- InN (0001) surface, 2×2, In adatoms, otherwise adsorbate-free, reaction CH4(g) → CH3* + H* (dissociative adsorption; CH3 goes to the In rest atom and H to the In adatom) at an adatom and the nearest rest atom (bare In and bare In), 1.30 nm² cell: r2SCAN+rVV10 Bader charge of reacting C (TS) -0.40 e, Bader charge of reacting H (TS) -0.09 e
- TaB2 (tantalum diboride) [P6/mmm], Cl_{i} diffusion, in the fastest direction, nearly isotropic, under 1 bar each of HCl and H2, as if the solution stayed dilute and no compound formed: RPBE + harmonic transition-state theory on rescaled r2SCAN geometries and vibrations (remark: not checked against measurements; the real crystal is probably full of vacancies, unlike this ideal one; the small cell strains the interstitial, raising its energy; the small cell strains the saddle, raising its energy) common logarithm of the permeability coefficient in atoms per metre per second at 100 °C -156.7, common logarithm of the permeability coefficient in atoms per metre per second at 400 °C -79.5, common logarithm of the permeability coefficient in atoms per metre per second at 800 °C -43.6
- KTaO3 perovskite, (111) film at -2% biaxial strain, space group R-3m, pseudocubic axes a ≤ b ≤ c, single domain at 0 K and fixed strain: DFT (LDA) (remark: the same calculation in r2SCAN+rVV10 missed its lab check; the soft mode is very sensitive to the pseudopotentials) mean static relative permittivity 109, through-thickness static relative permittivity 133, total (electronic + ionic) dielectric constant along a 109, b-axis static dielectric constant 109, c-axis static dielectric constant 109
- aqueous TaO(OH)2-OTaO(OH)2 + HF2⁻ reaction (Ta–O cleavage, Ta2O5 cluster model), 1 further explicit water, etchant at 1 mol/L, a path on which the metal first binds the new group: r2SCAN-D4/SMD//B3LYP-D4 (remark: this method missed its lab check; includes the metal's uptake of water; the metal may hold too few waters; with so few waters the separated reactants lie too high, so the etchant seems too reactive; forms with a further bridge, which can be much lower, were left out) G(reactant complex) − G(separated reactants) at 25 °C -23.1 kJ/mol, ΔG‡(TS1) vs. separated reactants (Ta–F formation, 25 °C) -18.5 kJ/mol, free-energy difference at 25 °C (first intermediate, with the bond intact and a non-water entering group attached to the metal, minus separated reactants) -85.2 kJ/mol, Gibbs free energy ΔG at 25 °C of the second transition state, in which the Ta–F bond forms and hydrogen is transferred, referenced to infinitely separated reactants -60.8 kJ/mol, second-intermediate free energy referenced to the free reactants (bond not yet broken, entering group other than water bonded to the metal, 25 °C) -128.9 kJ/mol, ΔG‡ for Ta-O bond cleavage via TS3 measured from the separated reactants at 25 °C -70.8 kJ/mol
- hydroxylated monoclinic ZrO2(-111), with 4.5 bridging OH per nm², Zr atom (bonded to 3 N and 2 C, and to 2 O of the surface) of intact adsorbed ZrCp(NMe2)3, coverage 0.75 per nm²: r2SCAN ΔSCF on r2SCAN+rVV10 geometries (remark: its lab check passed, but had no case like this; partly dissociated, with a bond stretched by over 18%; a bond of the surface opens; less sure for a transition metal in a compound) Zr 3d5/2 chemical shift referenced to the substrate's own Zr 3d5/2 line -0.41 eV, initial-state component of the Zr 3d5/2 binding energy shift with respect to the substrate line -0.06 eV, Zr 3d5/2 core-level shift from the substrate line (final-state part only) -0.35 eV
- Y on Ru's site in amorphous Ru50Ti50, mean over sites: DFT (r2SCAN) (remark: a learned potential made the glass) atoms-in-molecules (AIM) charge on Y 1.22 e, Y Bader volume 14.8 Å3, m_Y 0 μB, nearest-neighbor distance of Y 2.67 angstrom
- vacancy-compensated Y-doped Pca2₁ Hf0.5Zr0.5O2, Y on 12.5% of cation sites and vacancies on 3.12% of O sites, (001) film at +2% biaxial strain, one quasi-random Hf14Zr14Y4O62 cell, uniform polarization reversal through the tetragonal structure: HSE06 on r2SCAN+rVV10 geometries (remark: not checked against measurements; the tetragonal structure is distorted; the reversed state isn't stable) barrier toward the tetragonal phase 22.0 meV per formula unit
- diamond cubic Si [Fd-3m], Zn on Si's site next to interstitial Cr, charge 0, spin 2, about Cs symmetry, nucleus: Si with 4 Si at 2.33 to 2.36 Å, 4.86 Å from the atom with the most spin, mean of 2 alike: r2SCAN on HSE06 geometries Voronoi atomic spin population ρ 0.011 electrons